Simulation summary

Crystal & Space group & System & Method & Remark & Formation energy E$_{f}$ [eV] \\
\hline
La6SiP2S3 & C2/m & neutral Si-on-P antisite, 36-atom cell, from the pure elements & LDA & doubtful: it includes the strain energy of another functional's geometry & 2.1 \\